| crystal | case | theory | remark | ΔE_seg averaged per solute atom, reference most stable site in bulk Ir (negative = bound) [eV] |
|---|---|---|---|---|
| Cl at the asymmetric 52.2° grain boundary (3 -4 0)/(2 -11 10) (Σ75) in fcc Ir | lowest arrangement found, 3.61 solute atoms per nm² | RPBE | not checked against measurements; the solute changed the boundary's structure; a lower structure may exist | -3.51 |